DFT results

optPBE-vdW gives monoclinic TiSb3P (Pm) (+3% [010] uniaxial strain) a N(E) within ~0.2 eV of E_F of 0.731 states/eV per atom, an elastic strain energy of 4.548 meV per atom and a uniaxial normal stress (compression negative) of 1.137 GPa.